First-principles data

MeCp-covered Rh(211), 1.78 nm² cell / RPBE//rev-vdW-DF2 (remark: not checked against measurements) / mean formation energy per adsorbate (0.6 per nm², against CH4(g) and H2(g)) 5.98 eV / mean formation energy per adsorbate (1.1 per nm², against CH4(g) and H2(g)) 6.01 eV / mean formation energy per adsorbate (1.7 per nm², against CH4(g) and H2(g)) 6.23 eV / mean formation energy per adsorbate (2.2 per nm², against CH4(g) and H2(g)) 6.36 eV / mean formation energy per adsorbate (2.8 per nm², against CH4(g) and H2(g)) 6.88 eV / mean formation energy per adsorbate (3.4 per nm², against CH4(g) and H2(g)) 7.43 eV
monoclinic hafnium(IV) oxide in P2_1/c, Be dopant on a Hf site, net spin 0 μB at charge 0 and 1 μB at charge -1, in a metastable form at charge 0 / DFT-HSE06 (remark: it has rearranged away from the named sites; the same atoms are lower as another defect; one charge is never the lowest (negative U); from an extrapolated curve; such values missed their lab check) / relaxation energy (charge 0, from the geometry of charge -1) 2.36 eV / Huang Rhys factor (charge 0, from the geometry of charge -1) 46 / relaxation energy (charge -1, from the geometry of charge 0) 4.42 eV / Huang Rhys factor (charge -1, from the geometry of charge 0) 130
gas-phase dissociation SiH3(NHMe)⁺ → SiH3⁺ + NHMe / ωB97M-V//ωB97X-D3(BJ) (remark: not checked against measurements) / dissociation energy at 0 K 3.45 eV
beta-trisilicon tetranitride in P6_3/m, In dopant on a Si site, charge -1, no free-carrier scattering, averaged over directions / HSE06 (partly with r2SCAN force constants) + T-matrix and Boltzmann transport (remark: the same calculation in r2SCAN missed its lab check on dopants that give free carriers; the defect's scattering is probably a little low; may not be converged in the phonon mesh; rough, as it's largely extrapolated to long waves; this method makes the pure crystal's conductivity far too high) / lattice thermal conductivity at 300 K (1e21 defects/cm³) 21.5 W/(m K)
reaction TiI* → Ti* + I* on Si-terminated C54-TiSi2(111) precovered with 8.8 Si per nm², 1.36 nm² cell / harmonic transition-state theory on rev-vdW-DF2 (remark: this method missed its lab check on clean surfaces' barriers; no saddle was found on the path) / log10 of the forward rate constant in s⁻¹ (200 °C) 3.5 / log10 of the forward rate constant in s⁻¹ (300 °C) 5.2 / log10 of the forward rate constant in s⁻¹ (400 °C) 6.4 / log10 of the backward rate constant in s⁻¹ (300 °C, per site at unit coverages) 11.8
gas-phase insertion SiH(N(CH3)2)3 + SiH2 → CH3N(CH3)Si(N(CH3)2)(SiH3)N(CH3)CH3 / transition-state theory with Eckart tunneling on PBE0-D3(BJ)//ωB97X-D3(BJ) (remark: the same calculation in ωB97M-V missed its lab check on rates; in ωB97M-V at 300 °C it's limited by collisions, so only an upper bound; overstated, as the saddle lies below the reactants; may be far slower at low pressure) / log10 of the rate constant in cm³ molecule⁻¹ s⁻¹ (100 °C, high-pressure limit) -9.4 / log10 of the rate constant in cm³ molecule⁻¹ s⁻¹ (200 °C, high-pressure limit) -9.3 / log10 of the rate constant in cm³ molecule⁻¹ s⁻¹ (300 °C, high-pressure limit) -9.3 / log10 of the rate constant in cm³ molecule⁻¹ s⁻¹ (400 °C, high-pressure limit) -9.2
cleavage by aqueous H3PO4 of the Ti–N bond in a Ti(OH)3-NH2 cluster modeling the oxidized surface of titanium nitride, 3 further explicit waters, etchant at 1 mol/L, an alternative to the lowest path found, a path on which the metal first binds the new group / r2SCAN-D4/SMD//B3LYP-D4 (remark: this method missed its lab check; the metal has fewer neighbors than in many solids, so may react far more easily than its film; the metal may hold too few waters; ωB97M-V's barriers on metals are below measured ones) / Gibbs energy barrier at 25 °C (largest rise from the reactants or any minimum reached first) 47.1 kJ/mol
Pt(111) at a terrace loading of 0.9 Cl/nm², etch step *PtCl2 + *Cl → PtCl3(g) (the Pt is an adatom, and takes Cl from the terrace), 1.07 nm² cell / transition-state theory on RPBE//r2SCAN+rVV10 (remark: not checked against measurements; a higher saddle may lie on the way; its electronic state is in doubt; the products lie above the transition state) / log10 of the rate constant of crossing the barrier in s⁻¹ (25 °C) 6.0 / log10 of the rate constant of crossing the barrier in s⁻¹ (250 °C) 8.9 / log10 of the rate constant of crossing the barrier in s⁻¹ (600 °C) 10.4